Q: What does r2SCAN+rVV10 give for the (10-17) surface of LiHoS2 in R-3m?
A: The specific surface energy is 0.7 J m-2.